DFT results

[PBEsol + Landauer transport] Si solutes at the symmetric Σ3 (111)[1-10] tilt boundary in bcc Mo, dopant on Mo site, 1.45 dopant atoms/nm² (remark: the same calculation in r2SCAN missed its lab check on pure metals' clean boundaries): ΔRA relative to the clean boundary = 0.093 fΩ m², ASR (area-specific resistance) = 0.862 fΩ m², R̄ = 52.0 %, specific Landauer conductance (per unit area) = 0.6024 ×10¹⁵ S/m²
[LAK on r2SCAN geometries] amorphous InGaZnO4 of low density (4.75 g/cm³), H atom (neighbours Ga at 1.59 Å (which has 3 O), In at 2.33 Å (5 O); nearest O at 2.60 and 2.71 Å) at an O vacancy holding one H (charge +1; as H on metal; the missing O was bonded to 2 In and 1 Ga; nearest metals Ga at 1.8 Å, In at 2.3 Å, In at 2.4 Å, Ga at 3.3 Å and Zn at 3.4 Å) (remark: such values missed their lab check, which had only other elements; a learned potential made the glass): C_Q (e²qQ/h) of ²H = 0.082 MHz, asymmetry parameter η of the electric field gradient tensor = 0.03
[ωB97X-D3(BJ)] gaseous GaMe(CF3)⁺, singlet, cation of: methyl(trifluoromethyl)gallium: Hirshfeld partial charge on gallium = 0.88 e, q_Hirshfeld(CH₃) = 0.11 e, Hirshfeld charge on the CF₃ group = 0.01 e
[r2SCAN+rVV10] polar orthorhombic (Pca21) Hf0.5Zr0.5O2 with Ba on 3.12% of the cation sites and compensating vacancies on 1.56% of the O sites, (001) film at +1% biaxial strain, one quasi-random Zr16Hf15BaO63 cell: mean Bader net atomic charge on barium = 1.53 e, mean Bader net atomic charge on hafnium = 2.73 e, mean Bader net atomic charge on zirconium = 2.68 e, mean Bader net atomic charge on oxygen = -1.36 e